crystal & space group & system & functional & remark & result \\
\hline
PbZnTe2 & P63mc & - & DFT-LDA & - & orientationally averaged effective hole mass (harmonic average) 0.808 m_0 \\
GaAlN$_2$ & P3m1, no. 156 & (0001) in-plane biaxial strain of +2% & WC & - & orientationally averaged effective hole mass (harmonic average) 0.590 m_0 \\
Ga$_2$AlAs$_3$ & P3m1, no. 156 & - & PBEsol+D3(BJ) & - & orientationally averaged effective hole mass (harmonic average) 0.139 m_0 \\
HfSnS$_4$ & Imma, no. 74 & (010) in-plane biaxial strain of -0.75% & GGA-PBE & doubtful: the gap is so narrow that the bands may be inverted & orientationally averaged effective hole mass (harmonic average) 0.310 m_0 \\
Hf$_2$GeSiO$_8$ & C2/m, no. 12 & - & vdW-DF-C09 & - & orientationally averaged effective hole mass (harmonic average) 1.713 m_0 \\
Hf$_3$S$_5$Se & P3m1, no. 156 & - & PBE+D3(BJ) & - & orientationally averaged effective hole mass (harmonic average) 0.302 m_0; polycrystalline shear modulus in the Voigt-Reuss-Hill approximation 28.37 GPa; aggregate Young's modulus Y (VRH) 68.74 GPa; C$_{11}$ 142.5 GPa; C$_{12}$ 26.82 GPa \\
InGaAl4N6 & Cm & -3% biaxial strain in the (010) plane, other dimensions held & GGA-PBE & - & orientationally averaged effective hole mass (harmonic average) 0.650 m_0; E(ε) − E(0) 29.56 meV per atom; mean in-plane normal stress in the tension-positive convention -14.13 GPa \\
SrSnBr4 & P4/nmm & at 2 GPa & r²SCAN+rVV10 & - & orientationally averaged effective hole mass (harmonic average) 0.889 m_0 \\
CdZnTe$_2$ & R3m, no. 160 & (0001) in-plane biaxial strain of +2% & GLLB-SC & - & orientationally averaged effective hole mass (harmonic average) 0.624 m_0 \\
YSc$_2$Ga$_2$N$_5$ & Imm2, no. 44 & cell parameters taken from YSc$_2$In$_2$N$_5$ & GGA-PBEsol & - & orientationally averaged effective hole mass (harmonic average) 0.484 m_0 \\
BiGaO$_3$ & I4/mcm, no. 140 & cell parameters taken from LuGaO$_3$ & GGA-PBEsol & doubtful & orientationally averaged effective hole mass (harmonic average) 1.666 m_0 \\
GeSi$_5$ & P3m1, no. 156 & (0001) in-plane biaxial strain of -1% & GGA-PBE & - & orientationally averaged effective hole mass (harmonic average) 0.225 m_0; E(ε) − E(0) 2.840 meV per atom; mean in-plane normal stress in the tension-positive convention -2.186 GPa \\
BST50 & Fm$\bar{3}$m, no. 225 & uniaxially strained by +3% along [111], zero transverse strain & GGA-PBEsol & doubtful & orientationally averaged effective hole mass (harmonic average) 1.157 m_0 \\
GaTaAs$_2$Br$_2$ & Pm, no. 6 & - & rev-vdW-DF2 & doubtful & orientationally averaged effective hole mass (harmonic average) 0.598 m_0 \\
Pb$_5$CdTe$_6$ & C2/m, no. 12 & -2% uniaxial strain parallel to [100] & GGA-PBEsol & doubtful: the gap is so narrow that the bands may be inverted & orientationally averaged effective hole mass (harmonic average) 0.147 m_0 \\
CuPt-ordered InGaP$_2$ & R3m, no. 160 & +1.5% (0001) biaxial strain, out-of-plane dimension fixed & GGA-PBE & - & orientationally averaged effective hole mass (harmonic average) 0.130 m_0; E(ε) − E(0) 4.889 meV per atom; mean in-plane normal stress in the tension-positive convention 2.228 GPa \\
alpha-PbO2-type magnesium hydride & - & (001) in-plane biaxial strain of -1% & GGA-PBEsol & - & orientationally averaged effective hole mass (harmonic average) 1.184 m_0 \\
Cs$_2$FI & P4/mbm, no. 127 & - & vdW-DF-C09 & - & orientationally averaged effective hole mass (harmonic average) 0.704 m_0 \\
Nb2O5 & P2/m & -2% uniaxial strain along [010] & GGA-PBE & - & orientationally averaged effective hole mass (harmonic average) 1.840 m_0; E(ε) − E(0) 5.889 meV per atom; applied uniaxial stress (σ > 0 for tension) -6.011 GPa \\
MgCd2Zn3Se6 & P31m & - & GGA-PBEsol & - & orientationally averaged effective hole mass (harmonic average) 0.282 m_0 \\
molybdenum ditelluride & - & nanosheet, biaxially strained in plane by -0.5% & MS2 & - & orientationally averaged effective hole mass (harmonic average) 0.702 m_0; E(ε) − E(0) 0.641 meV per atom; avg. in-plane σ$_{2D}$ (tension > 0) -0.575 N/m \\
layered Li$_2$MnO$_3$ & C2/m, no. 12 & -0.8% uniaxial strain parallel to [010] & DFT-LDA & doubtful & orientationally averaged effective hole mass (harmonic average) 3.309 m_0 \\
Pb$_4$Nb$_2$O$_9$ & P$\bar{3}$m1, no. 164 & - & GGA-PBEsol & - & orientationally averaged effective hole mass (harmonic average) 1.506 m_0 \\
Hf$_3$S$_4$Se$_2$ & P$\bar{3}$m1, no. 164 & - & PBE+D3(BJ) & - & orientationally averaged effective hole mass (harmonic average) 0.307 m_0 \\